First-principles data

The (103) face of LaAgSi [I41md, #109] was studied in r2SCAN+rVV10, where its surface energy equals 1.29 J/m².
The (11-1) face of SnCl4 (tetrachlorostannane) [P21/c, #14] was studied in r2SCAN+rVV10, where its surface energy equals 0.22 J/m².
The (110) surface of CsN3 [Pnma] was studied in r2SCAN+rVV10, where its surface energy equals 0.18 J/m².
The (101) surface of MoPt [Pmma] was studied in PBE, where its surface energy equals 2.66 J/m².
The (111) face of HfRh3B [Pm-3m, #221] was studied in r2SCAN+rVV10, where its surface energy equals 2.66 J/m².
The (311) face of Li2MoO4 (lithium orthomolybdate) [Fd-3m, #227] was studied in r2SCAN (remark: may be polar), where its surface energy equals 0.65 J/m².
Within r2SCAN+rVV10, the (103) surface of ThNiSi [I41md] (no spin) is found to have a surface energy of 1.85 J/m².
The (001) face of KNi2As2 [I4/mmm, #139] (nonmagnetic calculation) was studied in PBE, where its surface energy equals 0.32 J/m².
The (0001) face of ZnAl2Rh2O7 [R3m, #160] was studied in r2SCAN (remark: may be polar), where its surface energy equals 1.90 J/m².
The (110) surface of La2Tl [I4/mmm] was studied in PBE, where its surface energy equals 0.75 J/m².
The (10-14) face of RaPaN2 [R-3m, #166] was studied in r2SCAN, where its surface energy equals 0.66 J/m².
The (010) face of BaTh2RhIr2 [Cmcm, #63] was studied in PBE, where its surface energy equals 0.14 J/m².
Within r2SCAN+rVV10, the (100) face of CsBeBN2 [P1, #1] is found to have a surface energy of 0.44 J/m².
The (010) face of YHfRh2 [Cmcm, #63] was studied in r2SCAN+rVV10, where its surface energy equals 1.27 J/m².
Within PBE, the (100) face of BaIrSi3 [I4mm, #107] is found to have a surface energy of 0.88 J/m².
The (11-20) face of LiAsF6 (lithium hexafluoroarsenate(V)) [R-3, #148] was studied in r2SCAN+rVV10, where its surface energy equals 0.35 J/m².